Calculated properties

compound  symmetry  theory  phonon-limited resistivity at 300 K [μΩ cm]
Pt2CuIn  P4/mmm  DFT (PBEsol)  4.0
BaPdBi  P63/mmc  r2SCAN meta-GGA  46.8
ZrTeSe  P-3m1  DFT (PBEsol)  75.0
LiIr2Ge  Fm-3m  DFT (PBEsol)  2.9